Simulation summary

## GaInZnO4 (space group R3m), Fe incorporated on the Zn sublattice, ordered structure, charge state +1, 5 unpaired electrons, free-carrier scattering neglected, defect concentration 1 × 10²⁰ cm⁻³
r2SCAN + T-matrix and Boltzmann transport results
remark: this method missed its lab check on dopants that give free carriers; the defect's scattering is probably a little low; leaves out scattering by the defect's spin or reorientation; the real, disordered material conducts heat much less well
in-plane (⊥ c) lattice thermal conductivity at room temperature: 26.0 W/(m K)
κL ∥ c at room temperature: 19.2 W/(m K)

## 4H-SiC, W incorporated on the C sublattice, polytype 4H, h site of the C sublattice, uncharged, W relaxed off-center like a vacancy-adjacent interstitial, mean over directions
PBEsol (partly with r2SCAN force constants) + T-matrix and Boltzmann transport results
remark: the same calculation in r2SCAN missed its lab check; from a small supercell, whose images affect the defect strongly
lattice thermal conductivity at room temperature for a defect concentration of 1 × 10¹⁷ cm⁻³: 415 W/(m K)
phonon heat conductivity for 1 × 10¹⁸ defects per cubic centimetre at room temperature: 364 W/(m K)
κ_lat(300 K) at a defect concentration of 1×10¹⁹ cm⁻³: 241 W/(m K)
κL at room temperature with 1 × 10²⁰ defects/cm³: 94.7 W/(m K)

## MgO, As incorporated on the O sublattice, 1 × 10^20 defects per cm^3, each with charge +1 and 2 unpaired electrons, no phonon scattering by free carriers
r2SCAN + T-matrix and Boltzmann transport results
remark: this method missed its lab check on dopants that give free carriers; leaves out scattering by the defect's spin or reorientation
lattice thermal conductivity at room temperature with defect scattering from the mass difference only: 44.8 W/(m K)

## AlN, Mg interstitial defect, charge state +2, free-carrier scattering neglected, defect concentration 1 × 10²⁰ cm⁻³
r2SCAN + T-matrix and Boltzmann transport results
remark: this method missed its lab check on dopants that give free carriers; the defect's scattering is probably a little low
in-plane (⊥ c) lattice thermal conductivity at room temperature: 193 W/(m K)
κL ∥ c at room temperature: 169 W/(m K)

## alpha-Al2O3 (space group R-3c), Ba incorporated on the Al sublattice, q = -1, Ba relaxed off-site, no electron–phonon scattering, defect density 1e20 cm⁻³, isotropic average
r2SCAN + T-matrix and Boltzmann transport results
remark: this method missed its lab check on dopants that give free carriers
lattice thermal conductivity at room temperature with defect scattering from the mass difference only: 29.3 W/(m K)

## β-Si3N4, As interstitial defect, 1×10²⁰ defects per cm³ in the +2 charge state, 1 unpaired spin each, without phonon-carrier scattering, isotropic average
r2SCAN + T-matrix and Boltzmann transport results
remark: this method missed its lab check on dopants that give free carriers; the defect's scattering is probably a little low; leaves out scattering by the defect's spin or reorientation; this method makes the pure crystal's conductivity far too high; rough, as an atom is too loosely held to be harmonic
lattice thermal conductivity at room temperature with a boundary scattering length of 20 nm: 20.8 W/(m K)
lattice thermal conductivity at room temperature with a boundary scattering length of 100 nm: 46.5 W/(m K)
lattice thermal conductivity at room temperature with a boundary scattering length of 1000 nm: 86.8 W/(m K)

## bixbyite In2O3 (space group Ia-3), Ga incorporated on the In sublattice, 1 × 10²⁰ cm⁻³ neutral defects on S6 indium sites
PBEsol (partly with r2SCAN force constants) + T-matrix and Boltzmann transport results
remark: the same calculation in r2SCAN missed its lab check
lattice thermal conductivity at room temperature with defect scattering from the mass difference only: 12.6 W/(m K)
κ_lat at room temperature with the defect modeled as a pure force-constant perturbation: 12.6 W/(m K)

## C (space group Fd-3m), Ru at a substitutional site, charge state q = 0
HSE06 (partly with r2SCAN force constants) + T-matrix and Boltzmann transport results
remark: the same calculation in r2SCAN missed its lab check; from a small supercell, whose images affect the defect strongly
lattice thermal conductivity at room temperature for a defect concentration of 1 × 10¹⁷ cm⁻³: 2580 W/(m K)
phonon heat conductivity for 1 × 10¹⁸ defects per cubic centimetre at room temperature: 2400 W/(m K)
κ_lat(300 K) at a defect concentration of 1×10¹⁹ cm⁻³: 1690 W/(m K)
κL at room temperature with 1 × 10²⁰ defects/cm³: 582 W/(m K)